DFT results

[DFT (PBEsol)] ZnCoLu (Imma): enthalpy of formation = -0.30 eV/atom